Computed values

r²SCAN+rVV10 predicts that GeH4 adsorbed on α-cristobalite SiO2(101) with 2.4 OSiMe3 and 2.4 OH per nm² (coverage 0.61 per nm², intact) (remark: one of several forms of this termination) has a shortest nonbonded distance from adsorbate Ge to surface H of 2.99 Å and a largest change in Ge-H bond length on adsorption of 0.006 Å.